Computed values

## β-Si3N4 in #176, nitrogen-on-silicon antisite, charge -1, C1 symmetry, local vibrational mode: the highest of 2 found about its light atoms, mainly a stretch of N-N
HSE06 at r²SCAN's lattice results
remark: the defect has a further local mode, which wasn't calculated; may lie within the host's longitudinal optical band
harmonic wavenumber: 1249 cm-1

## diamond cubic Si in #227, defect pair of a substitutional nitrogen impurity and a substitutional tellurium impurity, charge +1, C3v symmetry, local vibrational mode: the only one, 2-fold degenerate
HSE06 at r²SCAN's lattice results
harmonic wavenumber (64-site cell, one k-point): 698 cm-1

## amorphous SiO2 surface with 4.1 OH groups per nm², band of the bend of OH bonded to Si (mixed with the motion of the slab's own bonds; antisymmetric Si-O stretch of OH bonded to Si; the 2nd highest in wavenumber of 4 such; 2 modes per cell), 1.5 nm² per periodic cell
HSE06-D3(BJ) results
remark: such values missed their lab check in r2SCAN+rVV10; one small patch, and a learned potential made the glass
harmonic wavenumber (intensity-weighted mean): 1055 cm-1